RPBE ΔSCF on r2SCAN+rVV10 geometries gives an F atom (bonded to Ru of the surface) of adsorbed atomic F on H_fcc/Ru(0001) at θ_H = 1 (adsorbate coverage of 0.99 per nm²) (remark: its lab check passed, but had no case like this; at best metastable, as a reacted form is lower) a core-level F 1s binding energy (from the Fermi level, calibrated to one measured line) of 681.48 eV.

HSE06 ΔSCF on r2SCAN+rVV10 geometries gives an F atom (bonded to B) of intact adsorbed BF3 on a-Al2O3 with F coverage of 7.2 nm⁻² (adsorbate coverage of 0.90 per nm²) (remark: its lab check passed, but had no case like this; one small patch, and a learned potential made the glass; the surface is metastable, as it has a lower form; a bond of the surface opens) a core-level F 1s binding energy (from the vacuum level of the adsorbate-free surface, calibrated to one measured line) of 692.67 eV.

r2SCAN ΔSCF on r2SCAN+rVV10 geometries predicts that an F atom (in C4F5; bonded to C; F-C 1.32 Å; one of 4 alike) of reacted hexafluorobutadiene (split into C4F5 (on Si) and F (on Si)) on silicon (100) surface (2×1) whose dimers each carry one hydrogen atom and one OH group, with all the groups on the same side of the row (adsorbate coverage of 0.85 per nm²) (remark: its lab check passed, but had no case like this; other products may be lower) has a core-level F 1s binding energy (from the vacuum level of the adsorbate-free surface, calibrated to one measured line) of 692.97 eV.

PBEsol ΔSCF on r2SCAN+rVV10 geometries predicts that an F atom (in C4F6; bonded to C; F-C 1.31 Å; one of 3 alike) of reacted hexafluorobutadiene (turned into C5H3F6 (with CH3 from the slab, on Si)) on trimethylsilylated α-cristobalite SiO2(101) (2.4 OSiMe3/nm², 2.4 OH/nm²) (adsorbate coverage of 0.61 per nm²) (remark: its lab check passed, but had no case like this; one of several forms of this termination; other products may be lower) has a core-level F 1s binding energy (from the vacuum level of the adsorbate-free surface, calibrated to one measured line) of 693.03 eV.

HSE06 ΔSCF on r2SCAN+rVV10 geometries gives an F atom (bonded to B; one of 3 alike) of intact adsorbed BF3 on a-Si3N4 surface at coverages of 4.3 nm⁻² for NH2 and 4.3 nm⁻² for NH (adsorbate coverage of 0.86 per nm²) (remark: its lab check passed, but had no case like this; one small patch, and a learned potential made the glass; the surface is metastable, as it has a lower form) a core-level F 1s binding energy (from the vacuum level of the adsorbate-free surface, calibrated to one measured line) of 690.04 eV.

r2SCAN ΔSCF on r2SCAN+rVV10 geometries predicts that an F atom (bonded to Cl) of intact adsorbed ClF3 on hydroxylated monoclinic HfO2(-111), with 2.3 terminal OH and 2.3 bridging OH per nm² (coverage 0.76 per nm²) (remark: its lab check passed, but had no case like this; partly dissociated, with a bond stretched by over 18%; at best metastable, as a reacted form is lower; less sure, as electrons probably drifted into a level that the hole pulls down) has a core-level F 1s binding energy (from the vacuum level of the adsorbate-free surface, calibrated to one measured line) of 689.10 eV.